Calculated properties

Calculations on Sr2RuIO6 (#2) with r²SCAN yield a density of 5.32 g/cm³, an energy above competing phases of 56 meV/atom and a cohesive energy of 4.65 eV/atom.
With r2SCAN+U+rVV10, we obtain for MnInO(AsO4) (#9) a density of 5.18 g/cm³ and an energy above competing phases of 23 meV/atom.
With r²SCAN, we obtain for Ni5SiB2 (#140) an energy above competing phases of 31 meV/atom and a states at Fermi level of 0.45 per eV per atom.
Calculations on GeIr2O7 (C2/c) with r²SCAN yield a magnetic moment of 0.0 μB/atom.
Calculations on a (1 1 2)-oriented NbVMn6 surface (#123) with r²SCAN yield a surface energy of 1.7 J/m2.
Calculations on La4NiSb5 (#63) with r2SCAN+rVV10 yield a volume of 31 Å³/atom.
With r²SCAN, we obtain for BaFeTe3 (#14) a calculated least direct gap of 0.29 eV.
Calculations on Rb8Sr6Lu6SnTe7O42 (R-3) with HSE yield a calculated least direct gap of 3.25 eV.
With r2SCAN+rVV10, we obtain for YCu5S4 (P-1) a density of 5.34 g/cm³, an energy above competing phases of 29 meV/atom and a cohesive energy of 4.49 eV/atom.
Calculations on Zr3Cu5 (#4) with r²SCAN yield a formation energy of -0.1 eV/atom.
With r²SCAN, we obtain for La2TiO5 (#12) a magnetic moment of 0.0 μB/atom.
With r2SCAN+rVV10, we obtain for RuIrO5 (Cmc21) a magnetic moment of 0.0 μB/atom.